DFT results

We ran r2SCAN+rVV10 on SnTi2SiO8 [No. 35] and found that its electron effective mass is 1.74 m₀. When CuPt-ordered Ga2PAs [R3m] (+2% biaxial strain in the (0001) plane, other dimensions held) is calculated with GFN1-xTB (tight binding), the energy difference ΔE with respect to the unstrained lattice is 8.279 meV per atom and the average in-plane stress (tensile positive) is 2.750 GPa.